CoSbS (P3m1) by r²SCAN -> net magnetization 0.0 μ_B/atom
Ba2ZrSnO6 (P4/mmm) by r²SCAN -> net magnetization 0.0 μ_B/atom
hexagonal YNi3ZnB (yttrium nickel zinc boride) (P6/mmm) by r²SCAN -> net magnetization 0.0 μ_B/atom
ZnGaSbTe (P1) by r2SCAN+rVV10 -> net magnetization 0.0 μ_B/atom
wurtzite cadmium oxide by r²SCAN -> net magnetization 0.0 μ_B/atom
LiNi2VO4 (P-1) by r2SCAN+U -> net magnetization 0.0 μ_B/atom
cubic ScMgNi4 intermetallic (F-43m) by r²SCAN -> net magnetization 0.0 μ_B/atom
CaBeC (P4/nmm) by r²SCAN -> net magnetization 0.0 μ_B/atom
triclinic C4H6S4 (P-1) by r2SCAN+rVV10 -> net magnetization 0.0 μ_B/atom
monoclinic rubidium germanium chloride (P21/m) by PBE -> net magnetization 0.0 μ_B/atom
monoclinic K2TiS3 (potassium titanium sulfide) (C2/c) by r2SCAN+rVV10 -> net magnetization 0.0 μ_B/atom
tetragonal cesium tetrafluoroborate (P4/nmm) by PBE -> net magnetization 0.0 μ_B/atom
rhombohedral NaPd2O3 (sodium palladium oxide) (R-3m) by HSE06+D3 -> net magnetization 0.0 μ_B/atom
CrO3 (Ama2) by r2SCAN+U+rVV10 -> net magnetization 0.0 μ_B/atom
NiMnCl4 (P21212) by r2SCAN+U -> net magnetization 0.0 μ_B/atom
triclinic LaCu3Mn4O12 (lanthanum copper manganese oxide) (P-1) by r²SCAN -> net magnetization 0.5 μ_B/atom